We ran DFT-PBE on monoclinic ordered CdS0.1Se0.9 in No. 8 (remark: doubtful: it includes the strain energy of another functional's geometry) and found that its formation enthalpy is -0.6 eV per atom.